Simulation summary

* interstitial H near the interface of nitrided SiO2 on Si(110), 5.1 Å into the amorphous SiO2 from interface 2, bonded to 1 O at charge +1, bonded to 1 Si at charge -1: HISS (remark: one site in one model; shallow levels aren't counted; its depth differs with its charge) stable charge with the Fermi level at the VBM of Si 1 e, stable charge with the Fermi level at the CBM of Si -1 e
* C on Si's site with added F near the interface of SiO2 on the polar faces of 4H-SiC, 3.2 Å into the 4H-SiC from interface 1, the Si face, (0001), of 4H-SiC against SiO2: HSE (remark: one site in one model; its depth differs with its charge; this method missed its lab check) transition level above valence band of 4H-SiC (+1/0) 1.78 eV, transition level above valence band of 4H-SiC (0/-1) 2.64 eV
* monoclinic ZrO2, defect pair of a substitutional Al impurity at the Zr site and a substitutional C impurity at the O site, charge +2, spin 1/2, on the O site with 3 Zr at a mean 2.09 Å, about C1 symmetry, nucleus: O with 1 Al at 1.88 Å and 3 Zr at 2.19 to 2.30 Å, 2.72 Å from the atom with the most spin: r²SCAN on HSE06 geometries net spin on the atom (in its Voronoi cell) 0.015 electrons
* amorphous GaZnO_x (Ga/Zn = 1/1), Zn atom (neighbours O at 1.93, 1.95 and 2.06 Å; H at 1.61 Å; nearest metal Zn at 2.58 Å; 1.61 Å from the defect) at an O vacancy holding two H (charge 0; as two H on metals; the missing O was bonded to 2 Ga and 1 Zn; nearest metals Ga at 1.7 Å, Ga at 2.9 Å, Ga at 3.1 Å, Zn at 3.6 Å and Ga at 3.7 Å): r²SCAN (remark: such values missed their lab check; a learned potential made the glass; includes a lasting rearrangement of the glass) quadrupole coupling C_Q of ⁶⁷Zn 20.9 MHz, field-gradient asymmetry η 0.41
* amorphous GaZnO_x (Ga/Zn = 1/2), O atom (of those within 4 Å) whose 1s level changes most at an O vacancy (charge 0): LAK with a full core hole on r²SCAN geometries (remark: such values missed their lab check; a learned potential made the glass; some sites include a lasting rearrangement of the glass) shift of the centroid of the O K-edge absorption (relative to the same atom without the defect, mean over 28 sites) 0.00 eV, shift of the centroid of the O K-edge absorption (relative to the same atom without the defect, lowest of 28 sites) -0.36 eV, shift of the centroid of the O K-edge absorption (relative to the same atom without the defect, highest of 28 sites) 0.41 eV, scatter (1σ) of the shift of the centroid of the O K-edge absorption (over 28 sites) 0.16 eV, shift of the centroid of the O K-edge absorption (relative to the same atom without the defect, mean over the 6 sites where it's bonded to 2 Ga and 1 Zn) -0.03 eV, shift of the centroid of the O K-edge absorption (relative to the same atom without the defect, mean over the 5 sites where it's bonded to 1 Ga and 2 Zn) 0.14 eV
* amorphous In-Ga-Zn-O (In:Ga:Zn = 2:1:3), O atom (bonded to 2 In, 1 Ga and 2 Zn; 3.34 Å from the defect) at an O vacancy (charge +2; the missing O was bonded to 2 In and 1 Zn; nearest metals In at 2.3 Å, In at 2.5 Å, Zn at 2.8 Å, Ga at 2.9 Å and Ga at 3.0 Å): HSE06 on r²SCAN geometries (remark: such values missed their lab check; a learned potential made the glass) quadrupole coupling C_Q of ¹⁷O 3.58 MHz
* intermediate minimum on the potential energy surface for the gas-phase ligand exchange RhCl(PF3)2 + Al(C2H5)3 → Rh(C2H5)(PF3)2 + Al(C2H5)2Cl, singlet, with both the old and the new bonds: ωB97X-D3(BJ) entropy at 298 K and 1 bar relative to the separated reactants -209.5 J/(mol K), Rh-Al distance (additional bond between the two reactants) 2.65 Å, Rh-Al Mayer bond order (additional bond between the two reactants) 0.25, total Hirshfeld charge on the first reactant's atoms 0.06 e
* unsupported 6-cation-layer (111) slab cleaved from ferroelectric o-ZrO2 (Pca21), polar axis c, with 1 × (OH⁻ added on the positive face and H⁺ added on the negative face), doped with 2 Al for Zr and 1 O vacancy per 46 Å² cell, dopants in the outermost cation layer at the polarization's positive face: r²SCAN+rVV10 (remark: not checked against measurements; includes a lasting rearrangement of the host) mean effective coordination number of Al 4.95, mean bond length of Al 1.883 Å, mean Bader charge of Al 2.50 e, shortest distance from Al to Al 2.91 Å, shortest distance from Al to O vacancy 2.48 Å, mean change in the bond vectors far from the dopants 0.01 Å
* N at a subsurface interstitial site of Sc-terminated ScSi(010), axes c < a < b, the most weakly bound atom of an adsorbed layer of 5.2 N atoms/nm² (3 per cell), with the others left on the surface, most stable site 2.15 to 4.3 Å deep: rev-vdW-DF2 (remark: this method missed its lab check on pure metals) energy relative to N on the surface -0.22 eV
* amorphous In-Ga-Zn-O (In:Ga:Zn = 1:4:1), 12 Zn atoms, defect-free, quenched sample 5: HSE06 on r²SCAN geometries (remark: such values missed their lab check; a learned potential made the glass) mean size of the quadrupole coupling C_Q of ⁶⁷Zn (over all) 24.3 MHz, mean size of the quadrupole coupling C_Q of ⁶⁷Zn (over the 7 bonded to 4 O) 27.0 MHz, mean size of the quadrupole coupling C_Q of ⁶⁷Zn (over the 5 bonded to 5 O) 20.4 MHz
* polar Pca2₁ phase of Hf0.5Zr0.5O2 with 12.5 cat.% Ti, (111) film at 0% biaxial strain, one quasi-random Hf14Zr14Ti4O64 cell, uniform polarization reversal through the tetragonal structure: HSE06 on r²SCAN+rVV10 geometries (remark: not checked against measurements; the tetragonal structure is distorted) switching barrier 42.3 meV per formula unit
* Mg-substituted GaP (F-43m, Ga-site dopant fraction 6.25%, dopant concentration 1.5×10²¹ cm⁻³), periodic array of neutral dopants, at the undoped r2SCAN lattice, no spin-orbit coupling: TASK on r²SCAN geometries (remark: not checked against measurements) shift of the valence band edge on doping (aligned at the host's cores) 0.093 eV, spectral weight kept by the valence band edge 96 %, share of the valence band edge on Mg 0.7 %, shift of the conduction band edge on doping (aligned at the host's cores) 0.106 eV, spectral weight kept by the conduction band edge 96 %, share of the conduction band edge on Mg 0.5 %
* Si on N's site with added H near the interface of Si3N4 on the polar faces of GaN, 3.9 Å into the GaN from interface 1, the Ga face, (0001), of GaN against Si3N4: HISS (remark: one site in one model; includes a wider rearrangement of the stack; its depth differs with its charge; not checked against measurements) binding energy (positive if bound) relative to a free H atom (Fermi level at the CBM of GaN) 0.40 eV
* Si2H6 adsorbed on Si-terminated CoSi2(111) precovered with 2.7 Me-amd per nm², 1.49 nm² cell, Me-amd: N,N'-dimethylacetamidinate: RPBE//rev-vdW-DF2 (remark: the same calculation in rev-vdW-DF2 missed its lab check on clean surfaces; the layer has a lower arrangement that the search missed; the clean surface's cell may differ in width) change in adsorption energy from the clean surface (positive if weaker) -0.34 eV
* monoclinic Ga2O3, defect pair of a substitutional Sn impurity at the Ga site and an O vacancy, on the Ga site with 6 O neighbours at a mean 2.00 Å and the O site with 4 Ga neighbours at a mean 2.01 Å, net spin 1 μB at charge +2 and 0 μB at charge +1, in a metastable form at charge +2 and +1: HISS (remark: one charge is never the lowest (negative U); the pair isn't bound at some charges; the host also self-traps holes; such values missed their lab check) emission width at 0 K (hole capture at charge +1) 0.52 eV
* cubic Nb in Im-3m, He interstitial at the 1/2⟨111⟩ screw dislocation, Burgers vector 1/2⟨111⟩, line along ⟨111⟩, one defect per 8.5 Å of line: r²SCAN on PBEsol geometries (remark: this method missed its lab check in other metals; only the best place tried, as it's hardly bound or is repelled) binding energy to the dislocation (positive if they attract) 0.00 eV